Crystal, Symmetry, Case, Functional, Remark, Result
Au-Ag-Pd-In compound AuAg₂PdIn, "R3m, #160", "-3.6% biaxial strain in the (0001) plane, other dimensions held", MACE-MPA-0 (machine-learned potential), -, ΔE vs. the undeformed cell 29.85 meV per atom; mean in-plane normal stress in the tension-positive convention -8.114 GPa
Mn-Fe-Ni compound MnFeNi₆, "P4/mmm, #123", "-2.25% biaxial strain in the (110) plane, other dimensions held", PET-OMat-S (machine-learned potential), -, ΔE vs. the undeformed cell 15.06 meV per atom; mean in-plane normal stress in the tension-positive convention -10.19 GPa
Co-Pt-Cu compound CoPt₂Cu₂, "R3m, #160", "+3% uniaxial strain along [11-20], other dimensions held", EAM (force field), -, ΔE vs. the undeformed cell 9.125 meV per atom; uniaxial tensile stress (negative in compression) 7.565 GPa
GeSi₃O₈, "C2, #5", "+1.6% uniaxial strain along [010], other dimensions held", rigid-ion Morse (force field), -, ΔE vs. the undeformed cell 0.510 meV per atom; uniaxial tensile stress (negative in compression) 0.715 GPa
YNbO₄ (yttrium niobium oxide), "I4̄m2, #119", "+2.4% biaxial strain in the (100) plane, other dimensions held", MACE-MPA-0 (machine-learned potential), -, ΔE vs. the undeformed cell 16.63 meV per atom; mean in-plane normal stress in the tension-positive convention 6.759 GPa
Si₃Ge₅, "Pm, #6", "+2% biaxial strain in the (010) plane, other dimensions held", DFT (PBE), -, ΔE vs. the undeformed cell 9.598 meV per atom; mean in-plane normal stress in the tension-positive convention 3.285 GPa
HfZr2N3, I4/mmm, -2% biaxial strain in the (100) plane, PET-MAD-S 1.6 (machine-learned potential), -, ΔE vs. the undeformed cell 12.79 meV per atom; mean in-plane normal stress in the tension-positive convention -8.794 GPa
W, Im-3m, -2% biaxial strain in the (001) plane, DFT (PBE), doubtful, ΔE vs. the undeformed cell 22.39 meV per atom